Computed values

the gas-phase reaction CH3C(O)CHO → OCHCO + CH3 / optB88-vdW//PBE0-D3(BJ) (remark: not checked against measurements) / ΔH$_{rxn}$ at 298 K 312.6 kJ mol⁻¹